DFT results

We ran r²SCAN on PtLaN (P4_2/mmc, tetragonal) and found that its resistivity times mean free path, ρλ (along c) is 65.36 10⁻¹⁶ Ω m².
We ran r2SCAN+D3(BJ) on YOH (R-3m, rhombohedral) (remark: without LO-TO splitting) and found that its top optical phonon is 1142 cm-1.